{"compound": "ZnSc2Zr3", "space_group": "P4/mmm", "method": "vdW-DF3-opt2", "theoretical VBM–CBM gap [eV]": 0.00}
{"compound": "A7 Sb", "method": "DFT-PBEsol", "remark": "doubtful", "electronic density of states near the Fermi level (within about 0.4 eV) [states/eV per atom]": 0.227}